zinc blende AlN with Be on 25% of the cation sites and Hf on 25% of the cation sites, stress-free, one quasi-random Al24Be12Hf12N48 cell | HSE06 on r2SCAN+rVV10 geometries (remark: not checked against measurements) | valence band offset relative to the wurtzite phase (anion-aligned) -0.27 eV | CBO with respect to the wurtzite phase (anion-aligned, positive if higher than in wurtzite) -0.79 eV
Mg-doped GaN in the planar-constrained layered hexagonal phase (18.8% cation substitution, compensating vacancies at 6.25% of N sites), unstressed, disorder represented by a single Ga39Mg9N45 quasirandom cell | HSE06 on r2SCAN+rVV10 geometries (remark: not checked against measurements) | valence band offset relative to the wurtzite phase (anion-aligned) 0.40 eV | CBO with respect to the wurtzite phase (anion-aligned, positive if higher than in wurtzite) -0.90 eV
cubic zinc-blende AlN with 12.5% of the cations substituted by In and 12.5% by Y, unstressed, disorder represented by a single Al36In6Y6N48 quasirandom cell | HSE06 on r2SCAN+rVV10 geometries (remark: not checked against measurements) | valence band offset relative to the wurtzite phase (anion-aligned) -0.07 eV | CBO with respect to the wurtzite phase (anion-aligned, positive if higher than in wurtzite) -0.16 eV
cubic zinc-blende ZnO with 8.33% of the cations substituted by Na and 8.33% by Al, unstressed, disorder represented by a single Zn40Na4Al4O48 quasirandom cell | HSE06 on r2SCAN+rVV10 geometries (remark: not checked against measurements) | valence band offset relative to the wurtzite phase (anion-aligned) 0.04 eV | CBO with respect to the wurtzite phase (anion-aligned, positive if higher than in wurtzite) -0.10 eV
zinc blende AlN doped with 8.33% Fe on the cation sites, unstressed, disorder represented by a single Al44Fe4N48 quasirandom cell | HSE06 on r2SCAN+rVV10 geometries (remark: not checked against measurements) | valence band offset relative to the wurtzite phase (anion-aligned) 0.12 eV | CBO with respect to the wurtzite phase (anion-aligned, positive if higher than in wurtzite) -0.50 eV